DFT results

Br₃LiPb in #221
functional: PET-MAD-S 1.6 (machine-learned potential)
shear modulus (Hill average): 4.99 GPa
Young's modulus (Hill average): 13.83 GPa
elastic constant C11: 45.06 GPa
elastic constant C12: 7.56 GPa
elastic constant C44: 1.13 GPa
Poisson's ratio (Hill average): 0.385

Al₂Mn₃Sn in #65
functional: DFT-PBEsol
shear modulus (Hill average): 77.63 GPa
Young's modulus (Hill average): 195.7 GPa
Poisson's ratio (Hill average): 0.260
longitudinal speed of sound in a polycrystal: 5.966 km/s
transverse speed of sound in a polycrystal: 3.397 km/s
elastic Debye temperature: 467.7 K

Au₃CuIn₂ in #156
functional: PET-OMat-S (machine-learned potential)
remark: without LO-TO splitting
highest zone-center phonon: 187 cm-1

Co₄Mo₂TaZr in #115
functional: PET-OMat-S (machine-learned potential)
volume: 13.9 Å³/atom

CoNi₃Pt₄ in #12
functional: optPBE-vdW
remark: doubtful: it includes the strain energy of another functional's geometry
formation energy: -0.07 eV/atom

Co₂PdPt₂ in #12
functional: optPBE-vdW
density of states within about 0.2 eV of the Fermi level: 1.056 states/eV per atom
spin polarisation near the Fermi level: -58.78 %
largest spin moment on one atom: 1.863 μB

Mo₂Ni₂W in #107, uniaxial strain ∥ [001]: -2.4%
functional: TASK
density of states within about 0.2 eV of the Fermi level: 0.294 states/eV per atom

Co₃MoSi₄ in #146
functional: MACE-MPA-0 (machine-learned potential)
volume: 11.8 Å³/atom

NbInF3 in Pm-3m
functional: DFT-HSE06
remark: without LO-TO splitting
highest zone-center phonon: 402 cm-1

AcNaPb₂S₄ in #69
functional: PET-OMat-S+D3(BJ) (machine-learned potential)
volume: 25.8 Å³/atom

Ga3Al3N4Sb2 in P3m1
functional: MACE-MPA-0 (machine-learned potential)
elastic constant C44: 12.83 GPa
Poisson's ratio (Hill average): 0.315
longitudinal speed of sound in a polycrystal: 4.690 km/s
transverse speed of sound in a polycrystal: 2.437 km/s
elastic Debye temperature: 320.1 K

Pt₂Se₆Zr in #12
functional: TM
electron effective mass: 0.60 m_e

Al₄CuIr₅ in #123
functional: MACE-MPA-0 (machine-learned potential)
elastic constant C44: 134.1 GPa
Poisson's ratio (Hill average): 0.310
longitudinal speed of sound in a polycrystal: 5.400 km/s
transverse speed of sound in a polycrystal: 2.834 km/s
elastic Debye temperature: 396.0 K

ordered Hf₀.₇₅Zr₀.₂₅S₁.₂₅Te₀.₇₅ in #156
functional: HSEsol
calculated band gap: 0.00 eV

ZnWO4 in I41/a
functional: DFT-PBEsol
electron effective mass: 1.01 m_e

C₁₀H₁₄FeN₄O₁₂ in #2, P = 2 GPa
functional: B1WC
magnetic moment: 0.10 μB/atom

Cu3FePdNi3 in P4mm
functional: SevenNet-l3i5 (machine-learned potential)
bulk modulus: 136 GPa

CClN in #107
functional: DFT (LDA)
remark: doubtful
hole mass (harmonic mean over directions): 1.415 m_e

ordered Mg₀.₅Zn₀.₅S in #115, under biaxial strain of +1.5% in the (001) plane
functional: GW (G₀W₀@HSE06)
calculated band gap: 4.51 eV

AgCu₃O₄ in #47
functional: vdW-DF3-opt1
remark: doubtful: the average over energy may be far from the value at the Fermi level itself, and can even change the other way
density of states within about 0.4 eV of the Fermi level: 0.530 states/eV per atom

C6Cl4S4 in P21/c
functional: r²SCAN+D3(BJ)
calculated band gap: 1.23 eV

Ga₂HfNi in #63
functional: DFT-PBEsol
formation energy: -0.59 eV/atom

O₆Pb₂SnZr in #6
functional: DFT-PBEsol
formation energy: -2.03 eV/atom

NbPtSe2Te2 in P-3m1
functional: rVV10
density of states within about 0.2 eV of the Fermi level: 0.487 states/eV per atom